{"compound": "bare Si(001) slab with 2×1 surface periodicity", "system": "reaction GeH3SiH3(g) → GeH2SiH3* + H* (dissociative adsorption) at neighbouring atoms of two dimers in one row (bare Si and bare Si), 2.36 nm² surface cell", "method": "r2SCAN+rVV10", "product bond length r(Ge–Si) for the newly formed bond [Å]": 2.38, "product bond length r(H–Si) for the newly formed bond [Å]": 1.50}